[rev-vdW-DF2//r2SCAN+rVV10] amorphous Si3N4 bearing 4.3 fluorine atoms and 4.3 NH groups per square nanometer, reaction N-H* + Mo(PhEt)2 → N-Mo(PhEt)(PhEt·H)* (Mo(PhEt)2 = bis(ethylbenzene)molybdenum), supercell area of 1.16 nm² (remark: r2SCAN+rVV10 missed its lab check on barriers; a lower path may exist; a structure isn't fully relaxed; its edge-sharing tetrahedra may be unusually reactive; one patch of a glass that a learned potential made; the slab has a lower form): ΔE_TS (vs. separated reactants) = 1.18 eV
[r2SCAN+rVV10] bare amorphous HfO2 surface, (1-ethyl-1,4-cyclohexadiene)(ethylbenzene)ruthenium adsorbed, supercell area of 1.19 nm² (remark: one patch of a glass that a learned potential made): adsorption-induced change in cell dipole moment, positive with the positive end outward = 0.79 e Å, zero-point energy (ZPE) contribution to the adsorption energy = 0.02 eV, harmonic-limit adsorption entropy at 250 °C, 1 bar = -205 J/(mol K)